When the step in which adsorbed CH3C(CH)C(CH2)CH3 and adsorbed O react to give adsorbed CH3C(CH)C(CH)CH3 and adsorbed OH on Ru(10-11) is calculated with rev-vdW-DF2, the length of the breaking C-H bond in the transition state is 1.41 Å, the forming H-O bond distance at the TS is 1.41 Å, the transition-state imaginary-mode wavenumber with immobile slab atoms, sign dropped is 1444 cm^-1, the q_Bader(ads) at the TS is -1.36 e and the ΔE_ZPE‡ for the forward reaction is -0.17 eV.